First-principles data

Crystal & Symmetry & System & Theory & Remark & Result \\
\hline
germanium disulfide (GeS₂) & Fdd2, no. 43 & germanium-site manganese (site 1 of 2), 1 in 12 & GAM & - & net spin moment of the cell 3 μB; largest spin moment on one atom 3.197 μB \\
InBiSe2 & R3m & (11-20) surface, 6.3 Å film & HLE17 & - & electron affinity 4.6 eV \\
CaGe₂O₅ & Pbam, no. 55 & calcium-site gold, 1 in 4 & PBEsol & - & net spin moment of the cell 1 μB; largest spin moment on one atom 0.498 μB \\
intermetallic V₅Al₃ & I4/mmm, no. 139 & (100) surface, 5.5 Å film & r²SCAN & - & density of states within about 0.2 eV of the Fermi level 0.879 states/eV per atom \\
Ti4CuAl5 & P3m1 & neutral Al vacancy (site 4 of 5), 40-atom cell & r²SCAN & - & mean outward shift of the defect site's first shell of neighbours -0.001 Å; largest shift of a host atom 0.065 Å \\
Al6AsP5 & Cm & S substituting for P (site 2 of 3), 1 in 15 & PET-OMat-S (machine-learned potential) & - & substitution energy -0.3 eV \\
intermetallic MnPt₂Pd₆ & C2/m, no. 12 & - & r²SCAN & not the ground state & mean distance from Pt to its 12 nearest neighbours 2.763 Å \\
Sc₂GeO₅ & C2/c, no. 15 & neutral oxygen vacancy (site 7 of 8), 48-atom cell, from the pure elements & MACE-MPA-0 (machine-learned potential) & - & defect formation energy 5.6 eV \\
intermetallic WIr & - & (110) slab, about 8 Å thick ({100} on the underlying cubic axes), with Pt for the outermost Ir & HSE06 & - & computed band gap 0.0 eV \\
Li₂ZnSiS₄ & I4̄, no. 82 & (100) surface, 13.8 Å film & PBEsol & - & surface energy 0.6 J/m² \\
hafnium selenide (Hf₃Se₄) & C2/m, no. 12 & (010) surface, 8.9 Å film & PBEsol & - & surface energy 0.9 J/m² \\
palladium sulfide (Pd₅S₂) & P1̄, no. 2 & palladium-site manganese (10-fold site), 1 in 20 & PET-OMat-S (machine-learned potential) & - & substitution energy -0.5 eV \\
Ruddlesden-Popper Sr2TiO4 & I4/mmm & Sc substituting for Sr, 1 in 10 & r²SCAN & doubtful & net spin moment of the cell 0.111 μB; largest spin moment on one atom 0.018 μB \\
Fe2Ru4InGa & P4/mmm & - & TM & - & density of states within about 0.4 eV of the Fermi level 0.812 states/eV per atom; spin polarisation near the Fermi level 46.27 %; largest spin moment on one atom 2.946 μB \\
BaBi2F12 & P-1 & sheet, 1 layer & HSE06+D3(BJ) & - & computed band gap 5.2 eV \\
YAlSn2 & P4/mmm & neutral Y-on-Sn antisite, 32-atom cell, from the pure elements & r²SCAN & - & defect formation energy -0.4 eV \\
terbium dodecaboride (TbB₁₂) & Fm3̄m, no. 225 & (001) surface, 7.4 Å film & PBEsol+SOC & - & surface energy 4.0 J/m² \\
MgCdSSe & P3m1, no. 156 & - & r²SCAN & - & lattice constant a 4.193 Å; lattice constant c 13.56 Å \\
intermetallic PtPdNi₆ & Pmm2, no. 25 & - & PBEsol & - & density of states within about 0.4 eV of the Fermi level 1.614 states/eV per atom; spin polarisation near the Fermi level -62.42 %; largest spin moment on one atom 0.711 μB \\
Lu2ZnO4 & C2/m & Ag substituting for Zn, 1 in 4 & PBE0-1/3 & - & computed gap between filled and empty levels 3.108 eV; net spin moment of the cell 1 μB; largest spin moment on one atom 0.409 μB \\
intermetallic InYGa & P6̄2m, no. 189 & - & PBEsol & - & density of states within about 0.4 eV of the Fermi level 0.559 states/eV per atom \\
ordered Al₀.₇₅In₀.₂₅Br₃ & C2, no. 5 & - & PBEsol+D3 & doubtful: it includes the strain energy of another functional's geometry & energy of mixing from InBr3 and AlBr3 in the C2/m structure 4.347 meV/atom \\
intermetallic YPdGa₂ & Cmcm, no. 63 & - & vdW-DF2 & doubtful: it includes the strain energy of another functional's geometry & energy of formation -0.6 eV per atom \\
Cu2SiSeTe2 & Cmc21 & (010) surface, 10.5 Å film & BEEF-vdW & doubtful: it includes the strain energy of another functional's geometry & surface energy 0.3 J/m² \\